ordered AlAs₀.₅Sb₀.₅ [P4̄m2, No. 115], -2% [100] uniaxial strain by LDA -> effective mass of electrons 0.17 m_0
Sr2HfZrO6 [P21/c], +1.6% biaxial strain in the (001) plane by r2SCAN -> effective mass of electrons 0.65 m_0
TiSn2SiO8 [Cmm2] by PBEsol -> effective mass of electrons 1.33 m_0
Cs₂PbSe₃ [C2/m, No. 12] by WC (remark: doubtful) -> effective mass of electrons 0.27 m_0